{"formula": "monoclinic Ru1 Se2", "sg": "#11", "xc": "r2SCAN+rVV10", "electron mass within layers [m_e]": 1.3, "electron density of states mass [m_e]": 1.8, "effective density of conduction states at 300 K [per cm³]": 6.1e+19, "distance to the next conduction band [eV]": 0.00, "hole mass [m_e]": 0.68, "hole mass within layers [m_e]": 1.4}
{"formula": "Au2O(SeO3)2", "sg": "Pba2", "xc": "r2SCAN+rVV10", "electron mass within layers [m_e]": 0.85, "electron density of states mass [m_e]": 1.1, "effective density of conduction states at 300 K [per cm³]": 3e+19, "distance to the next conduction band [eV]": 0.35, "hole mass [m_e]": 34, "hole mass within layers [m_e]": 32}
{"formula": "SrSb2O4", "sg": "C2/m", "xc": "r2SCAN+rVV10", "electron mass within layers [m_e]": 1.1, "electron density of states mass [m_e]": 2.7, "effective density of conduction states at 300 K [per cm³]": 1.1e+20, "distance to the next conduction band [eV]": 0.01, "hole mass [m_e]": 1.7, "hole mass within layers [m_e]": 1.2}
{"formula": "monoclinic Br4 O1 Tl1 U1", "sg": "#12", "xc": "r2SCAN+rVV10", "electron mass within layers [m_e]": 22, "electron density of states mass [m_e]": 9.7, "effective density of conduction states at 300 K [per cm³]": 7.6e+20, "distance to the next conduction band of its spin [eV]": 0.03, "hole density of states mass [m_e]": 29, "effective density of valence states at 300 K [per cm³]": 3.8e+21}
{"formula": "monoclinic Cl6 Pt1 Zn1", "sg": "#5", "xc": "r2SCAN+rVV10", "electron mass within layers [m_e]": 4.2, "electron density of states mass [m_e]": 4.9, "effective density of conduction states at 300 K [per cm³]": 2.7e+20, "distance to the next conduction band [eV]": 0.13, "hole mass [m_e]": 2.0, "hole mass within layers [m_e]": 2.5}
{"formula": "triclinic Cl2 Co1 O3 Sb2", "sg": "#2", "xc": "r2SCAN+U+rVV10", "electron mass within layers [m_e]": 0.57, "electron density of states mass [m_e]": 1.3, "effective density of conduction states at 300 K [per cm³]": 3.5e+19, "distance to the next conduction band of its spin [eV]": 0.04, "hole mass [m_e]": 2.2, "hole mass within layers [m_e]": 1.7}
{"formula": "orthorhombic ordered InSe0.75S0.25", "sg": "#31", "xc": "r2SCAN+rVV10", "electron mass within layers [m_e]": 0.48, "electron density of states mass [m_e]": 0.56, "effective density of conduction states at 300 K [per cm³]": 1e+19, "distance to the next conduction band [eV]": 0.52, "hole mass [m_e]": 0.67, "hole mass within layers [m_e]": 0.64}
{"formula": "SiTe", "sg": "Cm", "xc": "r2SCAN+rVV10", "electron mass within layers [m_e]": 0.32, "electron density of states mass [m_e]": 0.99, "effective density of conduction states at 300 K [per cm³]": 2.5e+19, "distance to the next conduction band [eV]": 0.36, "hole mass [m_e]": 0.50, "hole mass within layers [m_e]": 0.34}
{"formula": "monoclinic Al(HPO4)(H2PO4)·H2O", "sg": "#14", "xc": "r2SCAN+rVV10", "electron mass within layers [m_e]": 0.51, "electron density of states mass [m_e]": 0.50, "effective density of conduction states at 300 K [per cm³]": 8.9e+18, "distance to the next conduction band [eV]": 1.70, "hole mass [m_e]": 10, "hole mass within layers [m_e]": 8.3}
{"formula": "monoclinic F4 V1", "sg": "#14", "xc": "r2SCAN+U+rVV10", "electron mass within layers [m_e]": 21, "electron density of states mass [m_e]": 23, "effective density of conduction states at 300 K [per cm³]": 2.8e+21, "distance to the next conduction band of its spin [eV]": 0.00, "hole mass [m_e]": 11, "hole mass within layers [m_e]": 7.2}
{"formula": "orthorhombic Cd1 Ge1 O4 Tl2", "sg": "#31", "xc": "r2SCAN+rVV10", "electron mass within layers [m_e]": 0.42, "electron density of states mass [m_e]": 0.80, "effective density of conduction states at 300 K [per cm³]": 1.8e+19, "distance to the next conduction band [eV]": 0.37, "hole mass [m_e]": 0.88, "hole mass within layers [m_e]": 0.64}
{"formula": "monoclinic Mo1 Nb1 S4", "sg": "#6", "xc": "r2SCAN+rVV10", "electron mass within layers [m_e]": 0.72, "electron density of states mass [m_e]": 3.0, "effective density of conduction states at 300 K [per cm³]": 1.3e+20, "distance to the next conduction band of its spin [eV]": 1.68, "hole mass [m_e]": 1.1, "hole mass within layers [m_e]": 0.75}
{"formula": "Sm(IO3)3·2H2O", "sg": "P-1", "xc": "r2SCAN+rVV10", "electron mass within layers [m_e]": 2.2, "electron density of states mass [m_e]": 2.6, "effective density of conduction states at 300 K [per cm³]": 1e+20, "distance to the next conduction band [eV]": 0.20, "hole mass [m_e]": 6.7, "hole mass within layers [m_e]": 6.2}
{"formula": "orthorhombic Br1 O2 S1 Tl1", "sg": "#59", "xc": "r2SCAN+rVV10", "electron mass within layers [m_e]": 0.64, "electron density of states mass [m_e]": 3.4, "effective density of conduction states at 300 K [per cm³]": 1.6e+20, "distance to the next conduction band [eV]": 0.00, "hole mass [m_e]": 0.65, "hole mass within layers [m_e]": 0.51}
{"formula": "monoclinic C5H3CuN5O2", "sg": "#15", "xc": "r2SCAN+rVV10", "electron mass within layers [m_e]": 30, "electron density of states mass [m_e]": 16, "effective density of conduction states at 300 K [per cm³]": 1.6e+21, "distance to the next conduction band of its spin [eV]": 0.00, "hole mass [m_e]": 22, "hole mass within layers [m_e]": 15}
{"formula": "triclinic O2 Te1", "sg": "#2", "xc": "r2SCAN+rVV10", "electron mass within layers [m_e]": 0.63, "electron density of states mass [m_e]": 1.3, "effective density of conduction states at 300 K [per cm³]": 3.8e+19, "distance to the next conduction band [eV]": 0.16, "hole mass [m_e]": 2.7, "hole mass within layers [m_e]": 2.2}